Calculated properties

Compound & Space group & System & Functional & Remark & Energy relative to the wurtzite structure [meV/atom] \\
\hline
ZnO & P42/mnm & - & rigid-ion Morse (force field) & doubtful: it includes the strain energy of another functional's geometry & 29.86 \\
AlN & Fm-3m & - & rSCAN & - & 176.7 \\
SiC & P-6m2 & - & RPBE & doubtful: it includes the strain energy of another functional's geometry & 1389 \\
BP & P$\bar{6}$m2 & - & PBE & doubtful: it includes the strain energy of another functional's geometry & 1292 \\
rock salt CdSe & - & initial space group Pmmn & LDA & - & 78.46 \\
AsIn & P6$_3$/mmc & - & PBEsol & doubtful: it includes the strain energy of another functional's geometry & 177.3 \\
δ-TaN & Fm-3m & - & PBEsol & doubtful & -150.1 \\
rock salt MgTe & - & - & PET-OMat-S+D3(BJ) (machine-learned potential) & - & -35.91 \\
h-BN & - & P63/mmc symmetry prior to optimization & PET-OMat-S (machine-learned potential) & doubtful: it includes the strain energy of another functional's geometry & -61.92 \\
beta-GaN & - & - & RPBE & doubtful: it includes the strain energy of another functional's geometry & 5.94 \\
cubic InN & - & - & r²SCAN+rVV10 & - & 13.04 \\
6H-SZn & - & P63mc starting geometry (form 2) & optB88-vdW & - & -3.13 \\
CdS & P$\bar{6}$m2 & - & PBE+D3(BJ) & - & 268.4 \\